At the HSE06 level, indium on the arsenic site near the HfO2/indium-terminated InAs(001) interface (at 8.2 Å into InAs off interface 1, the cation-terminated InAs (001) upper face bordering HfO2, with bonds to 4 In) (remark: one site in one model; this method missed its lab check) shows an isotropic HFCC (115In) of the atom with the largest spin population, charge state +3 of -389.2 MHz.
According to HSE06, an O vacancy with Mg in place of Hf beside it near the interface of amorphous HfO2 on amorphous In2O3 (0.6 angstroms inside the In2O3 (amorphous) from interface 1) (remark: one site in one model; this method missed its lab check) has an isotropic HFCC (115In) of the atom with the largest spin population, charge state -1 of 3421.8 MHz.
According to HSE06, C substituting for O, with H added, near the a-SiO2/a-InGaZnO4 interface (1.2 angstroms inside the SiO2 (amorphous) from interface 1) (remark: one site in one model; the passivant doesn't stay bonded at the defect; the defect moves or rebonds away from this site; this method missed its lab check) has an isotropic HFCC (115In) of the atom with the largest spin population, charge state +4 of 10125.3 MHz.
According to HSE06, an As vacancy near the interface of Al2O3 on In0.5Ga0.5As(110) (3.1 Å into the In0.5Ga0.5As from interface 1, the upper (110) face of In0.5Ga0.5As against Al2O3, at a site bonded to 2 Ga + 2 In) (remark: one site in one model; this method missed its lab check) has an isotropic HFCC (115In) of the atom with the largest spin population, charge state +2 of -369.4 MHz.